{"compound": "ordered WVS3.5Se0.5", "space_group": "Pm", "method": "PBE+D3(BJ)", "density of states within about 0.4 eV of the Fermi level [states/eV per atom]": 0.449}